DFT results

1. Cd4Te3S [Pmn21, no. 31]: r2SCAN and r2SCAN+rVV10 static dielectric constant 10.1
2. SrCaZnAsP [Cmc21, no. 36]: DFT-r2SCAN (remark: signs depend on the cell's orientation) electro-optic coefficient r23 -0.86 pm/V, electro-optic coefficient r13 -0.52 pm/V, electro-optic coefficient r33 0.40 pm/V, electro-optic coefficient r42 -0.17 pm/V, electro-optic coefficient r51 -0.01 pm/V